{"formula": "TaNbCN", "sg": "R3m", "case": "(11-20) surface, 7.8 Å film", "xc": "PBEsol", "surface energy per unit area [J/m^2]": 3.05}
{"formula": "β-Sn3N4", "xc": "PET-OMat-S (machine-learned potential)", "min. optical phonon freq. at Γ (imag. as negative) [cm^-1]": -148.7}
{"formula": "CoB", "case": "(100) surface slab, thickness: approx. 8 Å", "xc": "PW91", "theoretical bandgap energy [eV]": 0.00}
{"formula": "ZnSiN2", "sg": "R3m, No. 160", "case": "neutral Zn vacancy defect, 28-atom host supercell", "xc": "PBEsol", "remark": "doubtful: the moment doesn't fit the electron count, so bands are partly filled on this k-mesh", "total magnetization of the cell [μB]": 0.953, "maximum site-projected spin moment [μB]": 0.085}